Calculated properties

Task: estimate the strained cells' stresses (r²SCAN+rVV10) result for the lanthanum indium iodide LaInI$_4$ (C2/m).
Answer: longitudinal elastic stiffness given to AMSET 19 GPa

Task: estimate the strained cells' stresses (r²SCAN+rVV10) result for the silver cadmium indium selenide AgCd$_2$InSe$_4$ (Pmn2$_1$) (temperature: 300, carriers: electrons, doping: 19).
Answer: longitudinal elastic stiffness given to AMSET 71 GPa

Task: estimate the strained cells' stresses (r²SCAN+rVV10) result for the sodium indium selenide NaInSe$_2$ (R$\bar{3}$m) (temperature: 600, carriers: electrons, doping: 19).
Answer: longitudinal elastic stiffness given to AMSET 84 GPa

Q: What does strained cells' stresses (r²SCAN) give for Li4MgSeS2 (R-3m) (temperature: 300, bands: hse06, carriers: holes, doping: 19)?
A: The longitudinal elastic stiffness given to AMSET is 90 GPa.